DFT results

Calculations on hafnium niobium germanide (Hf7Nb42Ge23) (Pm, No. 6) with r²SCAN yield a volume of 17.5 Å³ per atom.
With r²SCAN+rVV10, we obtain for AgW19Te6Se32 (R3, No. 146) a net moment of 0.00 μB per atom.
With r²SCAN, we obtain for Li2Cu2SiTe3Se (Cm, No. 8) a density of 4.99 g/cm³, an energy above competing phases of 169 meV/atom and a cohesive energy of 3.17 eV/atom.
Calculations on Bi14SnTcAs8S12 (P3m1) with HSE06 yield a calculated band gap of 0.83 eV.
Calculations on the (210) surface plane of barium indium nitride (Ba3InN) (Pm-3m, No. 221) with r²SCAN yield a work function of 2.30 eV.
Calculations on NaAg3Bi3AuCr16O56 (I4) with G0W0 with spin-orbit coupling yield a calculated band gap of 2.44 eV.
With the study of a defect (r²SCAN, against HSE06's band edges, with one trapped carrier's self-interaction removed), we obtain for the Cs_Ba defect in NiAs-type BaO (P63/mmc, No. 194) a defect's formation energy in mid-gap, under the growth that favours it of -0.29 eV.
With r²SCAN, we obtain for lithium bismuth oxide (LiBi3O8) (P21/c, No. 14) a shear modulus of 54 GPa and a Young's modulus of 140 GPa.
Calculations on the Li-Th-Pt-In compound LiThPtIn (F-43m, No. 216) with r²SCAN yield an energy of formation of -0.81 eV per atom.
Calculations on Bi2(SO4)3 (C2/c, No. 15) with HSE06 yield a calculated least direct gap of 6.05 eV.
With PBEsol, we obtain for lanthanum copper antimonide (La6Cu5Sb8) (I-4, No. 82) an energy of formation of -0.89 eV per atom.
With G₀W₀@r²SCAN (with r²SCAN's spin-orbit coupling added), we obtain for SiTeS (P-1, No. 2) a calculated least direct gap by G0W0 with spin-orbit coupling of 3.17 eV and a calculated excess of the least direct gap over the band gap by G0W0 with spin-orbit coupling of 0.00 eV.
Calculations on La7NdBi7IO32 (P1, No. 1) (no spin) with r²SCAN yield an energy of formation of -2.10 eV per atom.
Calculations on NaTi2(PO4)3 (R-3c, No. 167) with r²SCAN yield a net moment of 0.00 μB per atom.
With r²SCAN, we obtain for the Va_N[0] defect in copper thorium nitride (CuTh2N3) (Immm, No. 71) (N-rich) a defect formation energy of 1.28 eV.
With r²SCAN, we obtain for neodymium magnesium nickel oxide (Nd2MgNiO6) (P21/c, No. 14) a volume of 11.2 Å³ per atom.
Calculations on Zr2TiGeO8 (I-4, No. 82) with r²SCAN yield an energy of formation of -3.17 eV per atom.
With r²SCAN+rVV10, we obtain for the (213) surface plane of Li-Pd-Al compound LiPd2Al (I4/mmm, No. 139) a surface energy of 1.61 J/m².
Calculations on the Va_La[0] defect in lanthanum iridium telluride (La4Ir2Te) (R-3m, No. 166) with r²SCAN+rVV10 yield a change of the net moment by a vacancy of 0.00 μB.
With PBEsol, we obtain for Mn2TiSi4O12 (P-1, No. 2) (compare: mixture) a volume in PBEsol of 12.85 Å³ per atom, a formation energy in PBEsol of -2.524 eV per atom and a largest moment on an atom in PBEsol of 3.78 μB.
With r²SCAN, we obtain for lanthanum rhodium phosphide (LaRh2P2) (P4/nmm, No. 129) an energy of formation of -1.23 eV per atom.
Calculations on the (10-10) surface of Ni3Ga2Sn (P-6m2) (no spin) with r²SCAN yield a surface energy of 1.53 J/m².
With r²SCAN+rVV10, we obtain for Mg8Hg7RuSe8S8 (Cm, No. 8) a density of 5.29 g/cm³ and a cohesive energy of 3.09 eV/atom.
With r²SCAN+rVV10, we obtain for sodium copper sulfide (NaCu3S2) (R32, No. 155) (no spin) a volume of 16.6 Å³ per atom.